Simulation summary

Task: estimate the DFT-HSE06 result for the Si vacancy in β-SiC (ground-state structure at each charge state q) (remark: the same atoms are lower as another defect; not checked against measurements).
Answer: minimum eigenvalue of the elastic dipole tensor P(q = +1), electron chemical potential at the VBM (positive for a defect that expands the host) 2.9 eV, intermediate principal component of the defect elastic dipole in charge state +1, Fermi energy at the valence-band maximum, positive for a defect that expands the host 4.4 eV and P$_{max}$(q = +1, E$_F$ = E$_{VBM}$), largest eigenvalue of the elastic dipole tensor (positive = expansion) 7.7 eV

Task: estimate the DFT-r2SCAN result for tetragonal (P42/nmc) Hf0.5Zr0.5O2 with La on 6.25% of the cation sites and Ta on 6.25% of the cation sites (clamped to the polar phase's (001) plane at 0% biaxial strain, in its own lowest orientation, one quasi-random Hf14Zr14La2Ta2O64 cell) (remark: the same calculation in r2SCAN+rVV10 missed its lab check; the tetragonal cell is distorted, and is tetragonal only on average; the atoms moved further after the cell was relaxed, which leaves some stress).
Answer: mean static relative permittivity at constant strain 49.2, static ε$_{zz}$ at fixed strain, z along the film normal and the fourfold axis normal to z 64.4, smallest principal component of the clamped static dielectric tensor 20.5, median principal value of the static relative permittivity tensor, constant strain 58.8 and largest eigenvalue of the static dielectric tensor at fixed strain 68.2

Task: estimate the DD-PBE0 on HSE06 geometries result for the O–C complex (O$_{\mathrm{i}}$–C$_{\mathrm{N}}$) in beta-Si$_3$N$_4$ (space group P6$_3$/m) (charge +2, spin 1/2, on the N site with 3 Si at a mean 1.73 Å, about C1 symmetry, nucleus: C with 1 O at 1.38 Å, 1 N at 1.46 Å and 1 Si at 1.85 Å, part of the defect and with the most spin).
Answer: isotropic ¹³C hyperfine coupling constant 121 MHz, ¹³C anisotropic hyperfine parameter b (A∥ = a + 2b) 77.1 MHz and local spin population from Voronoi analysis 0.697 electrons

Q: What does ωB97M-V/SMD//B3LYP-D4 with 12 explicit outer waters give for the aqueous [CoF$_6$]³⁻ ion (octahedrally coordinated, singlet spin state) (remark: a species may have a lower form)?
A: The total intrinsic atomic orbital (IAO) charge on the outer waters is -0.78 e.

Task: estimate the r2SCAN+rVV10 result for a C atom (in C14H17Ru; bonded to H, 2 C and Ru; one of 5 alike) of the adsorbed product of the step Ru(EtCp)2 → C14H17Ru* + H* (Ru(EtCp)2 dissociates at a C-H bond of an ethyl's CH3) on bare Ru(0001) slab (adsorption density 0.99 nm⁻²) (remark: the product may have lower forms).
Answer: d_C-H 1.08 angstrom, d(C–C) 1.43 angstrom, d_C-Ru 2.17 angstrom and vertical offset Δz from the highest non-H atom of the pre-adsorption surface 6.0 angstrom

Q: What does LAK on r2SCAN geometries give for an O atom (bonded to 1 In and 3 Zn at 1.96 to 2.34 Å) in non-crystalline In–Ga–Zn oxide with [In]:[Ga]:[Zn] = 5:1:6 (non-defective cell, melt-quench realization 3) (remark: such values missed their lab check; a learned potential made the glass)?
A: The ¹⁷O C_Q is -1.92 MHz.

Task: estimate the rev-vdW-DF2 result for the N,N'-dimethylacetamidinate detachment step Al(N(CH$_3$)$_2$)2(Me-amd)(ad) → Al(N(CH$_3$)$_2$)2(ad) + Me-amd(ad) on the Al/Sc-terminated (111) facet of Al$_3$Sc (Me-amd: N,N'-dimethylacetamidinate) (remark: this method missed its lab check).
Answer: activation energy from the adsorbed reactant 0.34 eV and TS energy vs. gas-phase reactant -1.49 eV

Task: estimate the r2SCAN+rVV10 result for the etch step (*O)3SiF + NH3(g) → (*O)2SiF(NH2) + *OH (NH3 breaking the Si-O back bond) on amorphous SiO2 with 4.1 OH per nm² (at the Si that starts bonded to F at 1.58, O at 1.60, O at 1.61 and O at 1.63 Å, whose 1.61 Å bond breaks, 1.45 nm² cell) (remark: one patch of a glass that a learned potential made; one site of one small amorphous model; the reference surface relaxed to a lower form; the surface is metastable, as it has a lower form).
Answer: new Si-N bond length in the product 1.72 angstrom and new O-H bond length in the product 1.01 angstrom

Q: What does ωB97M-V//ωB97X-D3(BJ) give for the gas-phase dissociation ZnMe(NEt2)⁻ → Zn(NEt2) + CH3⁻ (remark: not checked against measurements; the ion is at best metastable)?
A: The dissociation energy D_0 is 2.80 eV.

Task: estimate the HSE06 on r2SCAN geometries result for an O atom (bonded to 4 In; 3.30 Å from the defect) at interstitial H (charge -1; as a hydroxyl; nearest metals In at 2.7 Å, In at 2.8 Å, In at 2.8 Å, In at 2.8 Å and In at 2.9 Å) in amorphous indium zinc oxide with an atomic In:Zn ratio of 5:1 (remark: such values missed their lab check; a learned potential made the glass; metals trap two of the electrons, and in HSE06 such forms are almost never as stable as charge +1; includes a lasting rearrangement of the glass).
Answer: ¹⁷O C_Q 3.15 MHz

Task: estimate the LAK ΔSCF on r2SCAN geometries result for a Zn atom (neighbours O at 2.08, 2.13, 2.15 and 2.15 Å; H at 1.58 Å; nearest metal Zn at 2.73 Å; 1.58 Å from the defect) at an O vacancy holding one H (charge -1; as H on metal; the missing O was bonded to 1 In and 3 Zn; nearest metals In at 1.4 Å, Zn at 2.2 Å, Zn at 2.4 Å, Zn at 3.0 Å and In at 3.2 Å) in InGaZnO$_4$ in the amorphous phase (remark: not checked against measurements; a learned potential made the glass; metals trap two of the electrons, and in HSE06 such forms are almost never as stable as charge +1; includes a lasting rearrangement of the glass; without the cell's charged background, about 0.2 eV higher per unit of positive charge).
Answer: core-electron binding energy shift ΔCEBE of Zn 2p from the Zn mean in the defect-free film 0.15 eV

Task: estimate the r2SCAN+rVV10//rev-vdW-DF2 result for the reaction SiHF3* → SiF3* + H* on Si-terminated tetragonal WSi2(112) (remark: the same calculation in rev-vdW-DF2 missed its lab check).
Answer: activation energy from the adsorbed reactant 0.63 eV and TS energy vs. gas-phase reactant 0.36 eV